First-principles data

Q: What does harmonic transition-state theory on RPBE//rev-vdW-DF2 give for the reaction TiH(N(CH3)2)2Cl* + H* → Ti(N(CH3)2)2Cl* + H2* on Al-terminated γ-TiAl(110) (remark: the saddle is only one stage's, and another may be higher; DFT didn't follow the whole path)?
A: The log10 k_fwd (s⁻¹ per site, unit coverages) at 200 °C is -1.9, the log10 k_fwd (s⁻¹ per site, unit coverages) at 300 °C is 0.5, the log10 k_fwd (s⁻¹ per site, unit coverages) at 400 °C is 2.3 and the log10 kb (s⁻¹ per site, unit coverages) at 300 °C is 2.8.

Task: estimate the PBEsol result for the Rh(111)/Mo(110)/Rh(111) heterostructure (fcc/bcc/fcc, 4 atomic planes of Mo) (bottom/middle/top, surface cell ratio 6:5:6, ε_max = 3%, in-plane rotation of close-packed rows between adjacent crystals 19° (lower interface), 19° (upper interface), twin-related leads) (remark: the same calculation in r2SCAN missed its lab check; an idealized interface; a lower structure may exist).
Answer: Wad of the Mo/upper Rh interface 5.12 J/m2